- Mg₄S₅Zn (R3̄m): PBEsol reciprocal of the direction-averaged inverse hole effective mass 0.860 m_e, modulus of rigidity (Hill average) 51.32 GPa, polycrystalline Young's modulus (Hill) 127.3 GPa, single-crystal elastic constant C11 151.5 GPa, single-crystal elastic constant C12 48.97 GPa
- AuAsSe4 (P-1): HSE06+D3(BJ) (remark: doubtful) reciprocal of the direction-averaged inverse hole effective mass 0.572 m_e
- CdHg₂MgS₄ (Pm): HSEsol reciprocal of the direction-averaged inverse hole effective mass 0.410 m_e, excess enthalpy over a mechanical mixture of Pmc21 MgHgS₂ and Pmc21 CdHgS₂ 1.900 meV per atom
- KRbTe (P4/nmm): TASK (remark: doubtful) reciprocal of the direction-averaged inverse hole effective mass 1.926 m_e